Computed values

Formula & Space group & System & Theory & Density of states within about 0.4 eV of the Fermi energy [states/eV per atom] & E$_{strain}$ [meV per atom] & Average in-plane normal stress (+ tensile, − compressive) [GPa] \\
\hline
Sn$_5$SSe$_5$Te$_4$ & P3m1 & +1% biaxial strain in the (0001) plane & r²SCAN+D3(BJ) & 0.223 & 1.505 & 0.933 \\